Calculated properties

formula	method	remark	result
interface of NaTa$_x$Sb$_{1-x}$O$_3$ (x = 0.75) with Sr$_{0.5}$Pb$_{0.5}$Ti$_{0.75}$Ge$_{0.25}$O$_3$, pseudomorphic on NaTa$_{0.75}$Sb$_{0.25}$O$_3$(001)	a dielectric-dependent hybrid + SOC	-	valence-band edge of the first layer above that of the second layer -1.703 eV; theoretical band gap of the first layer 4.882 eV; theoretical band gap of the second layer 2.644 eV
β-Al0.75Ga1.25O3/β-Al1.5Ga0.5O3 on β-Al0.75Ga1.25O3(−201)	a dielectric-dependent hybrid + SOC	this method failed a lab check: barrier for holes	valence-band edge of the first layer above that of the second layer 0.261 eV
interface of In$_x$Al$_{1-x}$Sb (x = 0.0625) with Hg$_x$Cd$_{1-x}$Se (x = 0.4375), pseudomorphic on GaSb(110)	HSE06 + SOC	-	valence-band edge of the first layer above that of the second layer 0.827 eV; theoretical band gap of the first layer 1.340 eV; theoretical band gap of the second layer 0.612 eV
interface of Al$_x$Ga$_{1-x}$N (x = 0.6875) with In$_x$Ga$_{1-x}$N (x = 0.125), pseudomorphic on GaN(0001)	HSE06 + SOC	this method failed a lab check: barrier for holes	valence-band edge of the first layer above that of the second layer -0.531 eV
interface of GaAs with Zn$_x$Cd$_{1-x}$S (x = 0.375), pseudomorphic on GaAs(110)	HSE06 + SOC	-	valence-band edge of the first layer above that of the second layer 1.474 eV; theoretical band gap of the first layer 1.304 eV; theoretical band gap of the second layer 2.442 eV
interface of AlAs$_{1-x}$P$_x$ (x = 0.375) with Ge, pseudomorphic on Ge(110)	HSE06 + SOC	-	valence-band edge of the first layer above that of the second layer -1.384 eV; theoretical band gap of the first layer 1.987 eV; theoretical band gap of the second layer 0.716 eV
interface of AlN with In$_{0.125}$Al$_{0.4375}$Ga$_{0.4375}$N, pseudomorphic on AlN(0001)	HSE06 + SOC	this method failed a lab check: barrier for holes	valence-band edge of the first layer above that of the second layer -0.643 eV
interface of Zn$_x$Cd$_{1-x}$S (x = 0.0625) with InP, pseudomorphic on InP(110)	HSE06 + SOC	-	valence-band edge of the first layer above that of the second layer -0.902 eV; theoretical band gap of the first layer 2.082 eV; theoretical band gap of the second layer 1.384 eV
YAl0.25In0.75O3/BaTi0.25Ge0.75O3 on PrScO3(001)	a dielectric-dependent hybrid + SOC	-	valence-band edge of the first layer above that of the second layer 0.106 eV; theoretical band gap of the first layer 5.189 eV; theoretical band gap of the second layer 3.222 eV
interface of Al$_x$Ga$_{1-x}$N (x = 0.3125) with Al$_x$Ga$_{1-x}$N (x = 0.625), pseudomorphic on Al$_{0.625}$Ga$_{0.375}$N(10$\bar{1}$0)	HSE06 + SOC	this method failed a lab check: barrier for holes	valence-band edge of the first layer above that of the second layer 0.251 eV
interface of LaYO$_3$ with BiIn$_x$Y$_{1-x}$O$_3$ (x = 0.5), pseudomorphic on BiIn$_{0.5}$Y$_{0.5}$O$_3$(001)	a dielectric-dependent hybrid + SOC	-	valence-band edge of the first layer above that of the second layer -0.754 eV; theoretical band gap of the first layer 6.888 eV; theoretical band gap of the second layer 3.619 eV
β-Al0.75In0.25GaO3/β-AlGaO3 on β-Ga2O3(−201)	a dielectric-dependent hybrid + SOC	this method failed a lab check: barrier for holes	valence-band edge of the first layer above that of the second layer 0.238 eV
Ba0.5Pb0.5Zr0.25Ti0.75O3/K0.5Ag0.5SbO3 on SrTiO3(001)	a dielectric-dependent hybrid + SOC	-	valence-band edge of the first layer above that of the second layer 0.352 eV; theoretical band gap of the first layer 2.550 eV; theoretical band gap of the second layer 1.165 eV
β-Al0.75In0.25GaO3/β-AlGaO3 on β-AlGaO3(−201)	a dielectric-dependent hybrid + SOC	this method failed a lab check: barrier for holes	valence-band edge of the first layer above that of the second layer 0.315 eV
interface of β-Al$_x$In$_{1-x}$GaO$_3$ (x = 0.75) with β-(Al$_x$Ga$_{1-x}$)$_2$O$_3$ (x = 0.625), pseudomorphic on β-Ga$_2$O$_3$(010)	a dielectric-dependent hybrid + SOC	this method failed a lab check: barrier for holes	valence-band edge of the first layer above that of the second layer 0.054 eV
interface of Sr$_{0.5}$Pb$_{0.5}$Ti$_{0.5}$Ge$_{0.5}$O$_3$ with K$_x$Na$_{1-x}$TaO$_3$ (x = 0.5), pseudomorphic on SrTiO$_3$(001)	a dielectric-dependent hybrid + SOC	-	valence-band edge of the first layer above that of the second layer 1.151 eV; theoretical band gap of the first layer 3.562 eV; theoretical band gap of the second layer 4.009 eV
BiInO3/BaTiO3 on BaTiO3(001)	a dielectric-dependent hybrid + SOC	-	valence-band edge of the first layer above that of the second layer 0.666 eV; theoretical band gap of the first layer 3.570 eV; theoretical band gap of the second layer 3.187 eV
interface of β-Al$_{1.5}$In$_{0.25}$Ga$_{0.25}$O$_3$ with β-AlGaO$_3$, pseudomorphic on β-Al$_{0.25}$Ga$_{1.75}$O$_3$($\bar{2}$01)	a dielectric-dependent hybrid + SOC	this method failed a lab check: barrier for holes	valence-band edge of the first layer above that of the second layer 0.036 eV
β-Al0.5Ga1.5O3/β-AlGaO3 on β-Ga2O3(001)	a dielectric-dependent hybrid + SOC	this method failed a lab check: barrier for holes	valence-band edge of the first layer above that of the second layer 0.159 eV
K0.5Na0.5Ta0.25Nb0.75O3/NaTaO3 on KNbO3(001)	a dielectric-dependent hybrid + SOC	-	valence-band edge of the first layer above that of the second layer 0.192 eV; theoretical band gap of the first layer 3.078 eV; theoretical band gap of the second layer 4.049 eV
interface of KTa$_x$Nb$_{1-x}$O$_3$ (x = 0.5) with AgTaO$_3$, pseudomorphic on KTa$_{0.5}$Nb$_{0.5}$O$_3$(001)	a dielectric-dependent hybrid + SOC	-	valence-band edge of the first layer above that of the second layer -0.579 eV; theoretical band gap of the first layer 3.288 eV; theoretical band gap of the second layer 3.228 eV
interface of β-Al$_{1.25}$In$_{0.5}$Ga$_{0.25}$O$_3$ with β-Al$_{0.75}$In$_{0.5}$Ga$_{0.75}$O$_3$, pseudomorphic on β-Al$_{1.25}$In$_{0.5}$Ga$_{0.25}$O$_3$($\bar{2}$01)	a dielectric-dependent hybrid + SOC	this method failed a lab check: barrier for holes	valence-band edge of the first layer above that of the second layer -0.199 eV
Ge/Al0.1875Ga0.8125As0.5625P0.4375 on GaAs(110)	HSE06 + SOC	-	valence-band edge of the first layer above that of the second layer 0.853 eV; theoretical band gap of the first layer 0.711 eV; theoretical band gap of the second layer 1.808 eV
interface of In$_{0.1875}$Ga$_{0.8125}$P$_{0.8125}$Sb$_{0.1875}$ with Hg$_x$Zn$_{1-x}$S (x = 0.375), pseudomorphic on Ge(110)	HSE06 + SOC	-	valence-band edge of the first layer above that of the second layer 0.939 eV; theoretical band gap of the first layer 1.671 eV; theoretical band gap of the second layer 1.799 eV
interface of SrSnO$_3$ with PbTiO$_3$, pseudomorphic on SrSnO$_3$(001)	a dielectric-dependent hybrid + SOC	-	valence-band edge of the first layer above that of the second layer -1.813 eV; theoretical band gap of the first layer 4.281 eV; theoretical band gap of the second layer 2.291 eV
PbTiO3/LaGaO3 on LaGaO3(001)	a dielectric-dependent hybrid + SOC	-	valence-band edge of the first layer above that of the second layer 1.209 eV; theoretical band gap of the first layer 2.383 eV; theoretical band gap of the second layer 5.822 eV
Na0.5Ag0.5TaO3/NaTaO3 on NaTaO3(001)	a dielectric-dependent hybrid + SOC	-	valence-band edge of the first layer above that of the second layer 0.932 eV; theoretical band gap of the first layer 3.413 eV; theoretical band gap of the second layer 4.481 eV
interface of Al$_x$Ga$_{1-x}$As (x = 0.9375) with Ge, pseudomorphic on Ge(110)	HSE06 + SOC	-	valence-band edge of the first layer above that of the second layer -1.205 eV; theoretical band gap of the first layer 1.963 eV; theoretical band gap of the second layer 0.716 eV
interface of BaSnO$_3$ with LaYO$_3$, pseudomorphic on BaSnO$_3$(001)	a dielectric-dependent hybrid + SOC	-	valence-band edge of the first layer above that of the second layer -0.557 eV; theoretical band gap of the first layer 3.031 eV; theoretical band gap of the second layer 6.851 eV
interface of GaAs$_{1-x}$Sb$_x$ (x = 0.5625) with Zn$_x$Cd$_{1-x}$Se (x = 0.625), pseudomorphic on InP(110)	HSE06 + SOC	-	valence-band edge of the first layer above that of the second layer 1.363 eV; theoretical band gap of the first layer 0.695 eV; theoretical band gap of the second layer 1.764 eV
interface of LaScO$_3$ with Ca$_x$Pb$_{1-x}$TiO$_3$ (x = 0.5), pseudomorphic on SrSn$_{0.25}$Ti$_{0.75}$O$_3$(001)	a dielectric-dependent hybrid + SOC	-	valence-band edge of the first layer above that of the second layer -1.345 eV; theoretical band gap of the first layer 6.212 eV; theoretical band gap of the second layer 2.298 eV
interface of β-AlIn$_x$Ga$_{1-x}$O$_3$ (x = 0.25) with β-AlGaO$_3$, pseudomorphic on β-AlIn$_{0.25}$Ga$_{0.75}$O$_3$(001)	a dielectric-dependent hybrid + SOC	this method failed a lab check: barrier for holes	valence-band edge of the first layer above that of the second layer -0.041 eV